When SiH3(NiPr2) adsorbed on TiN(111), with a full layer of O in the places of the next N (coverage 1.08 per nm², intact) is calculated with r²SCAN+rVV10 (remark: an idealized termination; at best metastable, as a reacted form is lower in r2SCAN+rVV10; a bond of the surface opens), the shortest bond from adsorbate N to surface Ti is 2.16 Å, the largest change in Si-N bond length on adsorption is 0.117 Å, the largest change in C-N bond length on adsorption is 0.078 Å and the largest change in Si-H bond length on adsorption is -0.013 Å.
We ran LAK on r²SCAN geometries on InGaZnO<sub>4</sub> in the R3m structure with 25% Lu occupancy of the Zn positions (dopant density 3.1×10²¹ cm⁻³) (crystalline, separate Ga and Zn layers, periodic dopants (q = 0), undoped r2SCAN cell, w/o SOC) (remark: not checked against measurements) and found that its number of free electrons per dopant is 1.
When gaseous ZnMe2(OMe2) (name: (dimethyl ether)dimethylzinc) is calculated with ωB97M-V//ωB97X-D3(BJ), the change in the cation's energy on relaxing from the neutral's geometry is -0.86 eV.
We ran HSE06-D3//r²SCAN+rVV10 on AsH3 adsorbed on Si0.5Ge0.5(100)-(2×1), with one H on each dimer atom (coverage 0.82 per nm², intact) (remark: not checked against measurements; one random arrangement of the alloy) and found that its adsorption energy (negative if bound) is -0.33 eV.
When the gas-phase reaction Sn(hfac)2 → Sn(hfac) + hfac (hfac: hexafluoroacetylacetonato) is calculated with ωB97M(2)//PBE0-D3(BJ) (remark: not checked against measurements), the bond dissociation enthalpy at 298 K is 380.9 kJ/mol.
When an isolated neutral Ca–Se atom pair (energetically lowest electronic state obtained) is calculated with scalar-relativistic r²SCAN, the highest occupied orbital energy (2 Å apart) is -4.20 eV and the highest occupied orbital energy (2.2 Å apart) is -4.48 eV.
We ran DFT-r2SCAN on S substituting for Al at the metastable form of the coincidence interface of RuAl(110) with O-terminated α-quartz SiO2(0001) (area per solute 1.26 nm², supercell with 10:6 surface cells, rotation angle 0°, in-plane strains in SiO<sub>2</sub> of 1.1% and -1%) (remark: not checked against measurements; an idealized interface, with no sites tried inside the SiO2; the partner has distorted; the clean interface may be only metastable; may not be fully relaxed; the host has moments that may be an artifact; the interface was relaxed in a higher electronic state; the solute relaxes over 1 Å off that site) and found that its segregation energy from a substitutional site in bulk RuAl (negative if bound) (most stable site) is -1.49 eV.
When a Be–vacancy defect pair (Be<sub>Al</sub>–V<sub>Al</sub>) in AlN (N↑ − N↓ equivalent to 2 μB at q = +2 and 1 μB at q = +1) is calculated with HISS (remark: the same atoms are lower as another defect; such values missed their lab check), the emission width at 0 K (electron capture at charge +2) is 0.59 eV.
We ran DLPNO-CCSD(T)/CBS//B3LYP-D4 plus ωB97M-V/SMD solvation with no outer waters and a literature proton hydration energy on the formation of [Ge(C<sub>3</sub>H<sub>2</sub>O<sub>4</sub>)(OH)<sub>4</sub>]²⁻(aq) and H⁺(aq) from [Ge(C<sub>3</sub>H<sub>2</sub>O<sub>4</sub>)(OH)<sub>3</sub>(H<sub>2</sub>O)]⁻(aq) (ligand, in any protonation state: malonate) (remark: the same calculation in ωB97M-V/SMD missed its lab check; the method's mean absolute error on like measurements is 4.4 log units) and found that its pKa at 25 °C is 4.7.
We ran DFT-PBEsol on the rutile modification of TiO<sub>2</sub> ((001) film strained 25% of the way to the lattice of MoO2, space group I212121, the ideal rutile cell's axes a ≤ b) (remark: not checked against measurements; its symmetry isn't settled) and found that its lattice constant a is 4.656 Å, its lattice constant b is 4.656 Å, its lattice constant c is 2.919 Å and its volume per formula unit is 31.64 Å³.
We ran DFT-HSE06 on Er incorporated on the Zr sublattice in ZrO<sub>2</sub> [Pca2<sub>1</sub>, #29] (using elemental reference phases for the atomic chemical potentials) (remark: a hybrid suits this metal reservoir poorly; the guest's 4f shell is frozen; not checked against measurements) and found that its formation energy with Fermi level in mid gap is 0.75 eV, its most stable charge with Fermi level in mid gap is -1 e, its formation energy with Fermi level at valence band top (charge +1) is 1.80 eV and its formation energy with Fermi level at valence band top (charge -1) is 3.51 eV.
When HfCl4 adsorbed on bare α-MoO3(010) (coverage 0.77 per nm², intact) is calculated with r²SCAN+rVV10, the shortest bond from adsorbate Hf to surface O is 2.36 Å and the largest change in Hf-Cl bond length on adsorption is 0.036 Å.
We ran DFT-HSE06 on a Si dangling bond (backed by three Si, a centre of the Pb family) near the interface of SiO<sub>2</sub> on (110) silicon (0.7 Å into the Si from interface 2, total charge 0, reaction: Si• + H2O → Si-OH + H) (remark: one path at one site in one model; the bonds that change differ from those named; the released atom ends up bonded, not free; the products have a lower arrangement; not checked against measurements) and found that its reverse barrier is 0.56 eV.
When SrIn [Fdd2] (r2SCAN structure, axes c < a < b) is calculated with LAK + Boltzmann transport with a constant mean free path (remark: the same calculation in r2SCAN missed its lab check; its Fermi surface is small, so slight doping could change this greatly; so anisotropic that a polycrystal's value can lie far from the mean), the ordinary weak-field Hall coefficient at 295 K (negative if electron-like) (field along a) is -30.3 ×10⁻¹⁰ m³/C, the ordinary weak-field Hall coefficient at 295 K (negative if electron-like) (field along b) is 77.9 ×10⁻¹⁰ m³/C, the ordinary weak-field Hall coefficient at 295 K (negative if electron-like) (field along c) is -83.5 ×10⁻¹⁰ m³/C and the ordinary weak-field Hall coefficient at 295 K (negative if electron-like) (averaged over directions) is -12.0 ×10⁻¹⁰ m³/C.
When an In atom (bonded to 5 O; to 6 O without the defect; 3.53 Å from the defect) at an O vacancy (charge +2; the missing O was bonded to 3 In; nearest metals In at 2.2 Å, In at 2.5 Å, Ga at 2.7 Å, Zn at 2.7 Å and Zn at 2.8 Å) in a-In–Ga–Zn–O with cation ratio In:Ga:Zn = 2:1:1 is calculated with HSE06 on r²SCAN geometries (remark: such values missed their lab check, which had only other elements; a learned potential made the glass; includes a lasting rearrangement of the glass), the quadrupole coupling C_Q of ¹¹⁵In is -350 MHz.
We ran r²SCAN with spin–orbit coupling on La<sub>3</sub>Ir<sub>2</sub> [R-3, #148] (at the r2SCAN equilibrium geometry) (remark: the structure isn't fully relaxed) and found that its ballistic conductance per area (across the (0001) plane) is 0.188 ×10¹⁵ S/m², its ballistic conductance per area (across the (10-10) plane) is 0.211 ×10¹⁵ S/m², its ballistic conductance per area (across the (11-20) plane) is 0.209 ×10¹⁵ S/m² and its ballistic conductance per area (across the (10-11) plane) is 0.209 ×10¹⁵ S/m².